| Formula | Symmetry | Theory | Remark | Energy of mixing ΔE$_{mix}$ (reference states: ZnIn$_2$O$_4$ and NiIn$_2$O$_4$, both in space group Fd$\bar{3}$m) [meV/atom] |
|---|---|---|---|---|
| ZnNiIn4O8 | #216 | DFT (PBE) | doubtful: it includes the strain energy of another functional's geometry | -0.288 |